{"formula": "orthorhombic ordered In₀.₅Al₀.₅N", "sg": "Pna2₁", "case": "nitrogen vacancy defect", "xc": "the study of a defect in DD-RSH-CAM (with r2SCAN+rVV10's lattice and size correction)", "energy distance from the anion vacancy's deepest charge transition level to the closer band edge with the DD-RSH-CAM hybrid functional [eV]": 0.90}